Computed values

Ta at the Σ7 (321)[-111] symmetric tilt grain boundary in fcc Cu (substituting for Cu, 4.18 solute atoms per nm²) was studied in DFT-r2SCAN, where its shortest Ta-Cu contact equals 2.60 Å, its tantalum solute charge by Bader partitioning equals 1.26 e and its normal expansion relative to the clean grain boundary equals 0.04 Å.